DFT results

The S–vacancy complex (S_{C}–Va_{C}) in 4H-SiC [P63mc, No. 186] (4H polytype, charge state +1, point group Cs) was studied in PBEsol at r2SCAN's lattice, where its average S–Si bond length over 3 bonds to the defect S equals 2.165 Å.